DFT results

RuFeCl6 [R3] by SevenNet-l3i5 (machine-learned potential) (remark: doubtful: it includes the strain energy of another functional's geometry) => formation energy -0.6 eV/atom
GaLiNa2As2 [Cmce, #64] by MACE-MPA-0 (machine-learned potential) => formation energy -0.6 eV/atom